{"compound": "β-Li3TaO4", "space_group": "C2/c", "system": "self-trapped hole", "method": "r2SCAN", "energy gain upon self-trapping [eV]": 0.82, "trap level above the valence band edge [eV]": 2.38, "energy cost of the lattice distortion [eV]": 1.56}